Relaxed structures from a DFT study of the reaction In-O-H* + Ti(OMe)4 → In-O-Ti(OMe)3* + MeOH (next cycle's ligand exchange; following O-H* + InMe3 → O-InMe2* + CH4 and then O-InMe2* + H2O → O-InMe(OH)* + CH4 and then O-InMe(OH)* + H2O → O-In(OH)2* + CH4; the grafted In is bonded to one O and one OH of the surface) on α-cristobalite SiO2(101) with 4.9 single silanols per nm²

They can include metastable forms, forms that only their symmetry keeps from distorting, and reference structures, such as a clean host or a free molecule. Many lattices were held, and may come from another functional. Learned potentials proposed many of the starting structures, and made any amorphous part.

A slab (17 H, 1 In, 66 O and 32 Si atoms), relaxed in r2SCAN+rVV10 with the first 40 atoms held:
116
Lattice="12.8567 0 0 -2.0524 12.6918 0 0 0 27.5" pbc="T T F"
H 7.08 2.814 6
H 3.353 5.987 6
H -0.375 9.16 6
H 8.755 12.333 6
H 1.73 0.184 6.474
H 10.859 3.357 6.474
H 7.132 6.53 6.474
H 3.405 9.703 6.474
O 5.86 1.102 7.332
O 2.133 4.275 7.332
O 11.262 7.448 7.332
O 7.535 10.621 7.332
Si 6.589 2.542 7.355
Si 2.862 5.715 7.355
Si -0.866 8.888 7.355
Si 8.264 12.061 7.355
Si 2.254 0.294 7.843
O 9.266 0.518 7.774
Si 11.383 3.467 7.843
O 5.539 3.691 7.774
Si 7.656 6.64 7.843
O 1.812 6.864 7.774
Si 3.929 9.813 7.843
O 10.942 10.037 7.774
O 0 2.816 7.898
O 9.129 5.989 7.898
O 5.402 9.162 7.898
O 1.675 12.335 7.898
Si 5.232 0.017 8.345
O 2.383 1.84 8.29
Si 1.505 3.19 8.345
O 11.512 5.013 8.29
Si 10.634 6.363 8.345
O 7.785 8.186 8.29
Si 6.907 9.536 8.345
O 4.058 11.358 8.29
O 7.806 2.577 8.414
O 4.078 5.75 8.414
O 0.351 8.923 8.414
O 9.48 12.096 8.414
Si 9.111 1.722 8.849
O 10.409 2.68 8.867
Si 5.378 4.892 8.855
O 6.68 5.85 8.866
Si 1.649 8.064 8.853
O 2.955 9.019 8.867
Si 10.777 11.237 8.852
O -0.774 12.19 8.867
O 5.228 0.642 9.84
O 1.529 3.844 9.815
O 10.664 7.015 9.819
O 6.934 10.167 9.831
O 1.45 7.478 10.345
O 10.539 10.658 10.339
O 8.951 1.145 10.353
O 5.198 4.317 10.355
O 0.128 2.144 11.236
O 9.195 5.351 11.212
Si 4.556 0.406 11.292
Si 0.877 3.582 11.261
Si 9.989 6.763 11.255
O 5.464 8.52 11.261
Si 6.275 9.918 11.275
O 1.74 11.676 11.283
O -0.172 4.768 11.595
O 8.967 7.966 11.596
O 5.273 11.146 11.613
O 3.573 1.623 11.672
Si 9.456 1.385 11.874
Si 5.676 4.527 11.891
Si 1.927 7.684 11.88
Si 11.069 10.836 11.861
O -0.33 10.175 12.009
O 7.153 3.921 12.136
O 3.401 7.063 12.111
O 10.914 0.769 12.158
O 9.549 2.949 12.246
O -1.641 12.398 12.246
O 5.795 6.097 12.263
O 2.056 9.243 12.265
O 5.754 0.419 12.404
Si 12.48 1.106 12.384
O 2.042 3.641 12.374
Si 8.697 4.316 12.362
O 11.143 6.766 12.389
Si 4.936 7.459 12.378
O 7.424 9.943 12.415
Si 1.184 10.611 12.396
Si -0.393 5.896 12.739
Si 5.067 12.32 12.692
O 8.384 0.608 12.818
Si 3.342 2.773 12.808
O 0.882 6.888 12.829
Si 8.753 9.076 12.758
O 10.021 10.073 12.837
O 4.64 3.746 12.851
O -0.115 1.78 13.842
O 8.935 5.005 13.822
O 5.118 8.133 13.855
O 1.304 11.232 13.854
H 9.847 4.964 14.148
H 0.805 1.762 14.157
O 2.942 2.165 14.24
O -0.751 5.18 14.159
H 6.007 8.077 14.231
O 8.413 8.348 14.174
O 4.773 11.635 14.181
H -0.344 4.323 14.336
H 8.767 7.462 14.312
H 5.292 10.87 14.469
H 3.569 1.639 14.81
In 2.747 11.469 15.221
O 4.49 0.69 15.751
H 3.447 9.166 15.899
O 3.547 10.025 16.326
H 5.1 1.07 16.389

A slab (3 C, 25 H, 1 In, 69 O, 32 Si and 1 Ti atoms), relaxed in r2SCAN+rVV10 with the first 40 atoms held:
131
Lattice="12.8567 0 0 -2.0524 12.6918 0 0 0 27.5" pbc="T T F"
H 7.08 2.814 6
H 3.353 5.987 6
H -0.375 9.16 6
H 8.755 12.333 6
H 1.73 0.184 6.474
H 10.859 3.357 6.474
H 7.132 6.53 6.474
H 3.405 9.703 6.474
O 5.86 1.102 7.332
O 2.133 4.275 7.332
O 11.262 7.448 7.332
O 7.535 10.621 7.332
Si 6.589 2.542 7.355
Si 2.862 5.715 7.355
Si -0.866 8.888 7.355
Si 8.264 12.061 7.355
Si 2.254 0.294 7.843
O 9.266 0.518 7.774
Si 11.383 3.467 7.843
O 5.539 3.691 7.774
Si 7.656 6.64 7.843
O 1.812 6.864 7.774
Si 3.929 9.813 7.843
O 10.942 10.037 7.774
O 0 2.816 7.898
O 9.129 5.989 7.898
O 5.402 9.162 7.898
O 1.675 12.335 7.898
Si 5.232 0.017 8.345
O 2.383 1.84 8.29
Si 1.505 3.19 8.345
O 11.512 5.013 8.29
Si 10.634 6.363 8.345
O 7.785 8.186 8.29
Si 6.907 9.536 8.345
O 4.058 11.358 8.29
O 7.806 2.577 8.414
O 4.078 5.75 8.414
O 0.351 8.923 8.414
O 9.48 12.096 8.414
Si 10.777 11.238 8.848
Si 9.108 1.719 8.855
O 10.409 2.675 8.868
Si 5.377 4.896 8.858
O 6.684 5.845 8.865
Si 1.645 8.064 8.85
O 2.956 9.014 8.868
O -0.774 12.191 8.866
O 5.243 0.637 9.845
O 1.542 3.833 9.819
O 10.651 6.994 9.83
O 6.992 10.153 9.83
O 1.396 7.485 10.335
O 10.541 10.659 10.334
O 8.932 1.143 10.361
O 5.177 4.361 10.37
O 0.123 2.107 11.203
O 5.556 8.433 11.207
O 1.775 11.612 11.227
Si 4.585 0.346 11.294
Si 0.885 3.537 11.256
O 9.259 5.287 11.258
Si 10.017 6.72 11.285
Si 6.342 9.842 11.264
O -0.167 4.712 11.606
O 5.295 11.042 11.569
O 3.602 1.549 11.717
O 8.986 7.906 11.657
Si 11.088 10.833 11.846
Si 9.428 1.327 11.895
Si 5.661 4.537 11.908
Si 1.929 7.647 11.853
O 3.407 7.007 11.959
O -0.313 10.162 11.979
O 10.907 0.734 12.136
O 7.139 3.921 12.099
O -1.623 12.391 12.249
O 9.491 2.878 12.324
Si 4.909 7.466 12.34
O 2.056 9.196 12.29
O 5.775 0.301 12.416
Si 12.468 1.084 12.36
O 2.044 3.564 12.376
Si 8.679 4.275 12.391
O 5.757 6.084 12.382
O 11.196 6.734 12.393
O 7.459 9.866 12.43
Si 1.204 10.581 12.364
Si 5.083 12.177 12.68
O 8.387 0.481 12.825
Si 3.358 2.725 12.82
O 4.641 3.713 12.85
Si -0.36 5.842 12.75
O 0.927 6.821 12.825
Si 8.815 9.045 12.805
O 10.055 10.078 12.831
O 4.977 8.308 13.73
O -0.145 1.786 13.813
O 1.32 11.259 13.8
O 8.833 4.966 13.857
H -0.664 8.508 14.139
H 5.064 10.408 14.105
O 4.789 11.35 14.113
H 0.765 1.747 14.151
O -0.679 5.13 14.18
H 9.734 5.056 14.197
O 2.981 2.154 14.278
H -0.406 4.209 14.276
O 8.729 8.395 14.282
H 8.269 7.553 14.368
H 4.369 7.941 14.443
H 2.482 5.518 14.564
H 3.667 1.685 14.822
H 4.22 5.48 14.942
In 2.792 11.529 15.134
C -0.666 8.804 15.191
H -0.846 9.882 15.245
C 3.242 5.839 15.283
O 3.268 7.256 15.379
O 4.822 0.794 15.583
H 11.38 8.276 15.703
O 0.565 8.485 15.786
H 3.029 5.388 16.258
H 5.219 1.048 16.42
Ti 2.214 8.389 16.419
O 3.038 9.983 16.36
O 2.137 7.733 18.094
H 0.196 7.186 18.561
C 1.195 7.236 19.009
H 1.485 6.23 19.331
H 1.153 7.884 19.891

A slab (3 C, 25 H, 1 In, 69 O, 32 Si and 1 Ti atoms), relaxed in r2SCAN+rVV10 with the first 40 atoms held:
131
Lattice="12.8567 0 0 -2.0524 12.6918 0 0 0 27.5" pbc="T T F"
H 7.08 2.814 6
H 3.353 5.987 6
H -0.375 9.16 6
H 8.755 12.333 6
H 1.73 0.184 6.474
H 10.859 3.357 6.474
H 7.132 6.53 6.474
H 3.405 9.703 6.474
O 5.86 1.102 7.332
O 2.133 4.275 7.332
O 11.262 7.448 7.332
O 7.535 10.621 7.332
Si 6.589 2.542 7.355
Si 2.862 5.715 7.355
Si -0.866 8.888 7.355
Si 8.264 12.061 7.355
Si 2.254 0.294 7.843
O 9.266 0.518 7.774
Si 11.383 3.467 7.843
O 5.539 3.691 7.774
Si 7.656 6.64 7.843
O 1.812 6.864 7.774
Si 3.929 9.813 7.843
O 10.942 10.037 7.774
O 0 2.816 7.898
O 9.129 5.989 7.898
O 5.402 9.162 7.898
O 1.675 12.335 7.898
Si 5.232 0.017 8.345
O 2.383 1.84 8.29
Si 1.505 3.19 8.345
O 11.512 5.013 8.29
Si 10.634 6.363 8.345
O 7.785 8.186 8.29
Si 6.907 9.536 8.345
O 4.058 11.358 8.29
O 7.806 2.577 8.414
O 4.078 5.75 8.414
O 0.351 8.923 8.414
O 9.48 12.096 8.414
Si 10.777 11.238 8.848
Si 9.108 1.719 8.855
O 10.409 2.675 8.868
Si 5.377 4.895 8.858
O 6.684 5.845 8.866
Si 1.645 8.064 8.85
O 2.956 9.013 8.868
O -0.773 12.19 8.866
O 5.246 0.639 9.844
O 1.541 3.835 9.818
O 10.652 6.993 9.831
O 6.99 10.151 9.832
O 1.394 7.486 10.335
O 10.541 10.661 10.334
O 8.933 1.142 10.36
O 5.178 4.356 10.368
O 0.125 2.107 11.201
O 5.558 8.433 11.22
O 1.784 11.609 11.222
Si 4.588 0.345 11.292
Si 0.885 3.538 11.255
O 9.258 5.29 11.26
Si 10.019 6.721 11.287
Si 6.344 9.843 11.269
O -0.166 4.712 11.609
O 5.298 11.043 11.575
O 3.599 1.543 11.716
O 8.99 7.909 11.66
Si 11.092 10.835 11.845
Si 9.432 1.328 11.892
Si 5.663 4.53 11.907
Si 1.929 7.646 11.853
O 3.407 7.005 11.952
O -0.308 10.166 11.973
O 10.91 0.733 12.134
O 7.141 3.914 12.095
O -1.619 12.393 12.25
O 9.497 2.879 12.319
Si 4.909 7.458 12.344
O 2.059 9.195 12.29
O 5.778 0.305 12.415
Si 12.47 1.085 12.359
O 2.047 3.564 12.372
Si 8.68 4.274 12.39
O 5.756 6.077 12.378
O 11.198 6.732 12.397
O 7.464 9.869 12.431
Si 1.209 10.581 12.36
Si 5.086 12.182 12.682
O 8.391 0.485 12.825
Si 3.357 2.72 12.817
O 4.642 3.705 12.847
Si -0.356 5.843 12.754
O 0.929 6.823 12.827
Si 8.82 9.048 12.807
O 10.062 10.078 12.833
O 4.969 8.285 13.743
O -0.143 1.791 13.81
O 1.323 11.264 13.794
O 8.83 4.959 13.858
H 0.766 1.753 14.149
H -0.653 8.563 14.134
H 5.072 10.425 14.125
O 4.791 11.364 14.119
O -0.669 5.129 14.185
H 9.73 5.055 14.199
O 2.974 2.152 14.275
H -0.413 4.201 14.267
H 3.319 5.52 14.27
O 8.734 8.402 14.286
H 8.248 7.576 14.381
H 4.36 7.913 14.448
H 3.659 1.689 14.825
In 2.789 11.54 15.133
C -0.673 8.857 15.187
H -0.842 9.938 15.24
C 2.997 5.856 15.26
H 1.935 5.606 15.369
O 3.206 7.258 15.377
O 4.807 0.801 15.596
H 11.357 8.338 15.681
O 0.543 8.521 15.804
H 3.574 5.322 16.022
H 5.201 1.051 16.436
Ti 2.194 8.416 16.432
O 3.045 9.995 16.358
O 2.119 7.774 18.113
H 0.191 7.166 18.562
C 1.183 7.254 19.021
H 1.502 6.261 19.357
H 1.109 7.909 19.896

A slab (3 C, 25 H, 1 In, 69 O, 32 Si and 1 Ti atoms), relaxed in r2SCAN+rVV10 with the first 40 atoms held:
131
Lattice="12.8567 0 0 -2.0524 12.6918 0 0 0 27.5" pbc="T T F"
H 7.08 2.814 6
H 3.353 5.987 6
H -0.375 9.16 6
H 8.755 12.333 6
H 1.73 0.184 6.474
H 10.859 3.357 6.474
H 7.132 6.53 6.474
H 3.405 9.703 6.474
O 5.86 1.102 7.332
O 2.133 4.275 7.332
O 11.262 7.448 7.332
O 7.535 10.621 7.332
Si 6.589 2.542 7.355
Si 2.862 5.715 7.355
Si -0.866 8.888 7.355
Si 8.264 12.061 7.355
Si 2.254 0.294 7.843
O 9.266 0.518 7.774
Si 11.383 3.467 7.843
O 5.539 3.691 7.774
Si 7.656 6.64 7.843
O 1.812 6.864 7.774
Si 3.929 9.813 7.843
O 10.942 10.037 7.774
O 0 2.816 7.898
O 9.129 5.989 7.898
O 5.402 9.162 7.898
O 1.675 12.335 7.898
Si 5.232 0.017 8.345
O 2.383 1.84 8.29
Si 1.505 3.19 8.345
O 11.512 5.013 8.29
Si 10.634 6.363 8.345
O 7.785 8.186 8.29
Si 6.907 9.536 8.345
O 4.058 11.358 8.29
O 7.806 2.577 8.414
O 4.078 5.75 8.414
O 0.351 8.923 8.414
O 9.48 12.096 8.414
Si 1.648 8.069 8.84
Si 10.775 11.235 8.847
Si 9.106 1.717 8.857
O 10.408 2.672 8.869
Si 5.378 4.896 8.856
O 6.684 5.846 8.866
O 2.958 9.016 8.868
O -0.775 12.189 8.866
O 5.268 0.643 9.841
O 1.485 3.816 9.84
O 10.665 6.995 9.827
O 7.015 10.161 9.825
O 1.413 7.481 10.319
O 10.535 10.628 10.321
O 8.915 1.134 10.359
O 5.185 4.357 10.368
O 5.663 8.38 11.196
O 1.791 11.6 11.171
Si 4.613 0.323 11.283
O 0.167 2.082 11.3
Si 0.915 3.518 11.324
O 9.374 5.22 11.263
Si 10.079 6.681 11.292
Si 6.405 9.811 11.265
O 5.318 10.968 11.592
O 3.635 1.513 11.732
O 9.003 7.823 11.686
O -0.123 4.671 11.789
Si 2.007 7.665 11.807
Si -1.737 10.777 11.821
Si 9.447 1.265 11.887
Si 5.716 4.504 11.893
O 3.478 7.009 11.879
O -0.274 10.104 11.902
O 7.206 3.905 12.029
O 10.92 0.644 12.064
O 2.145 9.216 12.234
O -1.594 12.33 12.226
Si 4.974 7.432 12.315
Si 1.228 10.561 12.299
O 5.799 0.241 12.41
Si 12.468 1.005 12.386
O 9.524 2.806 12.356
O 2.138 3.552 12.375
Si 8.744 4.221 12.377
O 5.798 6.042 12.401
O 11.274 6.741 12.373
O 7.532 9.848 12.418
Si 5.1 12.115 12.687
O 8.409 0.415 12.825
Si 3.427 2.693 12.834
O 4.737 3.649 12.847
Si -0.268 5.906 12.825
O 1.025 6.875 12.809
Si 8.86 8.988 12.809
O 10.124 9.992 12.824
O 5.002 8.28 13.707
O 1.299 11.237 13.74
O 8.861 4.922 13.845
O 12.584 1.593 13.888
H 5.06 10.336 14.084
O 4.787 11.28 14.12
H 0.61 1.757 14.243
H -0.786 8.483 14.182
O 3.078 2.147 14.306
H 9.728 4.892 14.268
O -0.48 5.385 14.348
H 8.394 7.452 14.344
O 8.737 8.351 14.291
H 2.619 5.341 14.394
H 4.41 7.873 14.404
H 3.749 1.652 14.837
H 4.312 5.327 14.948
H -0.166 6.026 15.008
In 2.758 11.419 15.096
C 3.3 5.667 15.188
C -0.636 8.671 15.25
O 3.291 7.087 15.291
H -0.446 9.741 15.383
O 4.798 0.642 15.682
O 0.454 7.895 15.73
H 11.307 8.394 15.784
H 2.996 5.202 16.133
H 5.527 0.935 16.235
O 2.767 9.781 16.238
Ti 2.152 8.114 16.331
O 2.179 7.471 18.012
H 0.386 6.507 18.397
C 1.396 6.619 18.81
H 1.861 5.629 18.875
H 1.318 7.03 19.822

A slab (3 C, 25 H, 1 In, 69 O, 32 Si and 1 Ti atoms), relaxed in r2SCAN+rVV10 with the first 40 atoms held:
131
Lattice="12.8567 0 0 -2.0524 12.6918 0 0 0 27.5" pbc="T T F"
H 7.08 2.814 6
H 3.353 5.987 6
H -0.375 9.16 6
H 8.755 12.333 6
H 1.73 0.184 6.474
H 10.859 3.357 6.474
H 7.132 6.53 6.474
H 3.405 9.703 6.474
O 5.86 1.102 7.332
O 2.133 4.275 7.332
O 11.262 7.448 7.332
O 7.535 10.621 7.332
Si 6.589 2.542 7.355
Si 2.862 5.715 7.355
Si -0.866 8.888 7.355
Si 8.264 12.061 7.355
Si 2.254 0.294 7.843
O 9.266 0.518 7.774
Si 11.383 3.467 7.843
O 5.539 3.691 7.774
Si 7.656 6.64 7.843
O 1.812 6.864 7.774
Si 3.929 9.813 7.843
O 10.942 10.037 7.774
O 0 2.816 7.898
O 9.129 5.989 7.898
O 5.402 9.162 7.898
O 1.675 12.335 7.898
Si 5.232 0.017 8.345
O 2.383 1.84 8.29
Si 1.505 3.19 8.345
O 11.512 5.013 8.29
Si 10.634 6.363 8.345
O 7.785 8.186 8.29
Si 6.907 9.536 8.345
O 4.058 11.358 8.29
O 7.806 2.577 8.414
O 4.078 5.75 8.414
O 0.351 8.923 8.414
O 9.48 12.096 8.414
Si 9.111 1.723 8.848
Si 1.644 8.062 8.847
O 10.41 2.679 8.866
Si 5.377 4.895 8.859
O 6.682 5.847 8.865
O 2.953 9.014 8.869
Si 10.78 11.237 8.853
O -0.773 12.193 8.867
O 5.228 0.629 9.845
O 1.542 3.847 9.814
O 10.684 7.015 9.815
O 6.936 10.153 9.841
O 1.378 7.455 10.316
O 10.569 10.657 10.344
O 8.957 1.158 10.358
O 5.196 4.344 10.37
O 0.161 2.126 11.224
O 9.216 5.345 11.203
Si 10.014 6.756 11.25
Si 4.582 0.384 11.306
Si 0.897 3.57 11.259
O 5.466 8.506 11.252
Si 6.297 9.892 11.3
O 1.771 11.652 11.329
O -0.169 4.735 11.602
O 8.993 7.957 11.583
O 3.593 1.598 11.689
O 5.315 11.135 11.652
Si 1.924 7.626 11.828
Si 9.475 1.396 11.874
Si 5.671 4.544 11.909
O 3.393 6.966 11.926
Si 11.096 10.834 11.867
O -0.306 10.169 12.043
O 7.156 3.942 12.135
O 10.935 0.781 12.151
O 2.079 9.182 12.216
O 9.553 2.959 12.264
O 5.771 6.101 12.344
Si 4.877 7.455 12.346
O -1.615 12.396 12.255
O 5.786 0.403 12.407
Si 12.503 1.102 12.376
O 2.06 3.624 12.373
Si 8.7 4.327 12.357
O 11.167 6.749 12.383
O 7.455 9.889 12.431
Si 1.227 10.55 12.409
Si -0.38 5.871 12.74
Si 5.108 12.315 12.723
O 8.422 0.614 12.83
Si 3.356 2.755 12.813
O 0.908 6.844 12.823
Si 8.8 9.048 12.767
O 10.035 10.09 12.838
O 4.655 3.727 12.865
O 4.915 8.243 13.747
O -0.1 1.783 13.836
O 8.92 5.039 13.815
O 1.38 11.097 13.9
H 0.823 1.775 14.145
H 9.838 5.041 14.13
O 2.95 2.149 14.248
O -0.748 5.158 14.162
H 8.635 7.322 14.155
O 8.655 8.288 14.195
O 4.838 11.708 14.227
H -0.369 4.284 14.319
H 5.008 7.826 14.63
H 3.572 1.614 14.816
H 5.563 11.218 14.804
In 2.876 11.504 15.145
H 7.906 11.695 15.091
H 8.371 10.103 15.735
O 4.498 0.682 15.79
O 6.35 10.552 15.808
C 7.714 10.962 15.881
H 6.914 6.481 15.959
H 5.24 1.141 16.194
O 5.297 7.718 16.305
O 3.609 10.159 16.474
H 5.443 5.685 16.562
C 6.066 6.581 16.645
Ti 5.193 9.482 16.816
H 7.915 11.425 16.852
H 6.446 6.658 17.669
O 5.635 9.636 18.542
H 4.148 10.476 19.71
C 5.188 10.138 19.778
H 5.816 10.982 20.08
H 5.261 9.357 20.541

A slab (3 C, 25 H, 1 In, 69 O, 32 Si and 1 Ti atoms), relaxed in r2SCAN+rVV10 with the first 40 atoms held:
131
Lattice="12.8567 0 0 -2.0524 12.6918 0 0 0 27.5" pbc="T T F"
H 7.08 2.814 6
H 3.353 5.987 6
H -0.375 9.16 6
H 8.755 12.333 6
H 1.73 0.184 6.474
H 10.859 3.357 6.474
H 7.132 6.53 6.474
H 3.405 9.703 6.474
O 5.86 1.102 7.332
O 2.133 4.275 7.332
O 11.262 7.448 7.332
O 7.535 10.621 7.332
Si 6.589 2.542 7.355
Si 2.862 5.715 7.355
Si -0.866 8.888 7.355
Si 8.264 12.061 7.355
Si 2.254 0.294 7.843
O 9.266 0.518 7.774
Si 11.383 3.467 7.843
O 5.539 3.691 7.774
Si 7.656 6.64 7.843
O 1.812 6.864 7.774
Si 3.929 9.813 7.843
O 10.942 10.037 7.774
O 0 2.816 7.898
O 9.129 5.989 7.898
O 5.402 9.162 7.898
O 1.675 12.335 7.898
Si 5.232 0.017 8.345
O 2.383 1.84 8.29
Si 1.505 3.19 8.345
O 11.512 5.013 8.29
Si 10.634 6.363 8.345
O 7.785 8.186 8.29
Si 6.907 9.536 8.345
O 4.058 11.358 8.29
O 7.806 2.577 8.414
O 4.078 5.75 8.414
O 0.351 8.923 8.414
O 9.48 12.096 8.414
Si 10.775 11.236 8.85
Si 9.108 1.719 8.856
O 10.409 2.676 8.868
Si 5.379 4.894 8.855
O 6.683 5.848 8.866
Si 1.65 8.066 8.854
O 2.956 9.019 8.865
O -0.775 12.189 8.868
O 5.233 0.657 9.833
O 1.524 3.825 9.824
O 10.667 6.999 9.826
O 6.954 10.18 9.823
O 10.519 10.651 10.332
O 8.937 1.147 10.364
O 5.196 4.338 10.362
O 1.454 7.49 10.35
O 0.093 2.131 11.247
O 9.236 5.3 11.229
O 5.502 8.474 11.188
O 1.738 11.666 11.221
Si 4.554 0.396 11.278
Si 0.861 3.56 11.265
Si 10.002 6.729 11.264
Si 6.289 9.886 11.254
O -0.177 4.757 11.595
O 8.96 7.915 11.604
O 5.25 11.078 11.599
O 3.574 1.613 11.672
Si 11.057 10.82 11.849
Si 9.414 1.339 11.903
Si 5.667 4.539 11.9
Si 1.933 7.704 11.885
O -0.336 10.171 11.979
O 7.143 3.93 12.145
O 3.413 7.097 12.108
O 10.884 0.741 12.179
O -1.667 12.379 12.249
O 9.498 2.896 12.316
O 5.787 6.1 12.307
O 2.036 9.261 12.285
O 5.75 0.383 12.391
Si 12.449 1.084 12.39
O 2.017 3.605 12.387
Si 8.691 4.293 12.383
O 11.157 6.759 12.398
Si 4.953 7.48 12.357
O 7.432 9.909 12.397
Si 1.172 10.639 12.369
Si -0.376 5.888 12.739
Si 5.03 12.228 12.699
O 8.35 0.524 12.831
Si 3.338 2.763 12.807
O 4.627 3.748 12.844
O 0.901 6.875 12.823
Si 8.755 9.041 12.753
O 10.026 10.037 12.83
O 8.924 5.01 13.834
O 5.166 8.248 13.784
O 1.254 11.332 13.79
O -0.134 1.745 13.855
H 0.789 1.731 14.156
H 9.833 4.962 14.168
O -0.727 5.17 14.162
H 6.035 8.141 14.194
O 8.44 8.317 14.178
H 4.939 10.551 14.247
O 4.698 11.49 14.155
O 2.991 2.157 14.255
H -0.304 4.323 14.344
H 8.71 7.393 14.264
H -0.292 8.742 14.337
H 3.748 1.771 14.793
In 2.619 11.74 15.23
H 5.809 1.355 15.262
C -0.74 8.551 15.316
H -1.013 7.493 15.383
H 11.211 9.16 15.413
O 4.95 1.024 15.542
H -0.616 12.039 15.686
O 3.016 9.957 16.175
O 0.159 8.867 16.351
C -0.257 12.159 16.714
O 1.037 11.583 16.851
H 1.854 0.534 16.952
Ti 1.518 9.74 17.102
H -0.967 11.683 17.398
O 1.78 9.205 18.806
H 0.245 7.926 19.371
C 1.16 8.386 19.766
H 1.847 7.59 20.073
H 0.9 8.979 20.649
